Computed values

Within r2SCAN, TiMnIrSi in F-43m is found to have a mean Bader basin volume (Ti) of 8.4 Å³, a mean Bader basin volume (Mn) of 11.4 Å³, a mean Bader basin volume (Ir) of 19.6 Å³ and a mean Bader basin volume (Si) of 11.4 Å³. Within r²SCAN+rVV10, HgTc2O8 in P-3m1 is found to have a calculated band gap of 3.38 eV.